First-principles data

GGA-PBEsol gives Sn5SeTe4 [I4/mmm] a formation energy from the elements of -0.31 eV per atom.
PET-OMat-S (machine-learned potential) gives Ni₂PtGeSi₂ [Pm] a softest optical mode frequency at q = 0 (negative if unstable) of 65.27 cm-1.
MACE-MPA-0 (machine-learned potential) predicts that HfGe₃Si₂N₈ [Pm] has a softest optical mode frequency at q = 0 (negative if unstable) of 62.98 cm-1.
Experimentally, Nb2O5 (phase not stated) has a band gap of 3.4 eV (approximate). GGA-PBE predicts that Nb₂O₅ [Pbam] has a theoretical Eg of 2.62 eV.
LDA predicts that Zr2Ag [I4/mmm] (at 1.5 GPa) has a DOS within ~0.2 eV of EF of 0.657 states/eV per atom and an average electron speed at the Fermi level of 4.222 10⁵ m/s.
AM05 gives Zr₂PbBaO₆ [Amm2] (under biaxial strain of +4.5% in the (001) plane) an electron effective mass of 0.73 m_e.
LDA gives MoBiCrSb₃ [Pm] (uniaxial [100] strain of +2.4%) a magnetic moment of 0.50 μB per atom.
LDA gives GeCO₄ [C2] an average volume per atom of 12.8 Å3/atom.